{"compound": "ordered Ta0.25Nb0.75Co2", "space_group": "R3m", "system": "uniaxially strained by +1.6% along [0001]", "method": "LDA", "net magnetic moment μ [μ_B/atom]": 0.00}